First-principles data

r²SCAN molecular dynamics run on bare amorphous HfO2 plus 7.5 HCl/nm², recoil ejection of HfCl4 from the surface, HfCl4 kicked as a unit along the outward surface normal, shared ligands included, bound by 2 Hf-Cl and 2 Cl-Hf bonds, Hf 2.09 Å below the topmost atom, 1.19 nm² supercell, T = 0 K, one 4.046 eV recoil trajectory (remark: may be off, as the trajectory didn't conserve energy well; a learned potential made the glass) finished: kinetic energy of the HfCl4 along the normal (at 514.3 fs) = 0.32 eV, kinetic energy of the HfCl4 along the normal (at 625.3 fs) = 0.34 eV, kinetic energy of the HfCl4 along the normal (at 737.8 fs) = 0.33 eV
r²SCAN-D4//ωB97X-D3(BJ) run on reactant complex of the gas-phase ligand exchange SiH2(CH3)(N(CH3)2) + BH3 → SiH3N(CH3)2 + BH2CH3, singlet spin state (remark: not checked against measurements) finished: enthalpy at 298 K relative to the separated reactants = -142.5 kJ/mol
HSE06 on r²SCAN+rVV10 geometries run on polar orthorhombic (Pca21) Hf0.25Zr0.75O2 with Ge on 3.12% of the cation sites, stress-free, one quasi-random Zr24Hf7GeO64 cell, lowest unconstrained path found for polarization reversal in 32 formula units (remark: not checked against measurements) finished: switching barrier = 21.8 meV per formula unit
PBEsol ΔSCF on r²SCAN+rVV10 geometries run on clean C54-TiSi2(001) slab, O atom (bonded to 2 Si and Ti of the surface) of reacted SO2 (split into 2 × O (on Si and Ti) and S (on Si and Ti)), surface coverage 0.64 nm⁻² (remark: its lab check passed, but had no case like this; the thin slab distorts; the surface is metastable, as it has a lower form; other products may be lower) finished: core-level O 1s binding energy (from the Fermi level, calibrated to one measured line) = 531.44 eV
HISS run on a Si dangling bond (backed by three O) near the interface of SiO2 on Si0.75Ge0.25(001) strained to Si, 3.6 Å into the amorphous SiO2 from interface 2, total charge 0, reaction: Si• + H2S → Si-SH + H (remark: one path at one site in one model; not checked against measurements) finished: energy of the initial state relative to the neutral dangling bond alone and H2S in the gas = 0.07 eV, energy of the transition state relative to the neutral dangling bond alone and H2S in the gas = 0.28 eV, energy of the final state relative to the neutral dangling bond alone and H2S in the gas = 0.08 eV
HISS run on α-Al2O3 (R-3c), interstitial Cu, net spin 1 μB at charge +2 and 0 μB at charge +1 (remark: such values missed their lab check) finished: vertical emission energy if radiative (electron capture at charge +2) = 4.40 eV, vertical photoionization energy (electron release from charge +1) = 7.57 eV, vertical emission energy if radiative (hole capture at charge +1) = 1.87 eV, vertical photoionization energy (hole release from charge +2) = 5.05 eV
TASK on r²SCAN geometries run on Ge:Cd (Fd-3m, 3.12 at.% substitutional, N_Cd = 1.4×10²¹ cm⁻³), neutral dopants arranged periodically, fixed undoped r2SCAN cell, without spin-orbit interaction, Ec evaluated at L (remark: not checked against measurements) finished: shift on doping of the lowest level into which the valence band edge splits = -0.920 eV, spectral weight of the lowest level into which the valence band edge splits = 18 %, shift on doping of the second-lowest level into which the valence band edge splits = 0.469 eV, spectral weight of the second-lowest level into which the valence band edge splits = 79 %
G0W0@ωB97X-D3(BJ)//ωB97X-D3(BJ) run on gaseous C5Me5H, name: pentamethylcyclopentadiene finished: binding energy of occupied level 1 (counted from the highest, with levels of like energy grouped) = 7.5 eV, binding energy of occupied level 2 (counted from the highest, with levels of like energy grouped) = 9.8 eV, binding energy of occupied level 3 (counted from the highest, with levels of like energy grouped) = 11.1 eV, binding energy of occupied level 4 (counted from the highest, with levels of like energy grouped) = 11.4 eV, binding energy of occupied level 5 (counted from the highest, with levels of like energy grouped) = 12.7 eV, binding energy of occupied level 6 (counted from the highest, with levels of like energy grouped) = 12.9 eV